When MnAl2B6 (C2/m) is calculated with GGA-PBEsol, the volume is 8 Å³/atom.